| formula | system | functional | remark | X-ray absorption onset E_onset at the O K edge (0.25 Mb criterion) [eV] | normalized first moment of the O K-edge XAS spectrum over 528–548 eV [eV] | 1st peak energy in O K-XANES (of 2 peaks) [eV] | O K-edge NEXAFS peak energy (2nd peak out of 2) [eV] |
|---|---|---|---|---|---|---|---|
| a-InGaZnO4 cooled at a rate of 270 × 10¹² K/s | O atom (neighbours Ga at 1.86 Å (which has 4 O), Ga at 1.90 Å (4 O), Zn at 2.10 Å (4 O)), quenched structure 8, no defects, broadening of 1 eV, energy axis shifted so the ZnO peak matches experiment | LAK with a full core hole on r2SCAN geometries | such values missed their lab check; a learned potential made the glass | 532.46 | 538.41 | 534.7 | 537.8 |